First-principles data

FeTa3S6 in P6322 | r²SCAN | lattice vibrational free energy at 50 K: 46 meV per atom | lattice vibrational free energy at 100 K: 43 meV per atom | lattice vibrational free energy at 200 K: 31 meV per atom | lattice vibrational free energy at 298 K: 9 meV per atom | lattice vibrational free energy at 600 K: -99 meV per atom | lattice vibrational free energy at 1000 K: -299 meV per atom
La3BeSbS7 in P6_3 | r²SCAN (remark: without LO-TO splitting) | highest-frequency Γ mode without LO–TO splitting: 473 cm-1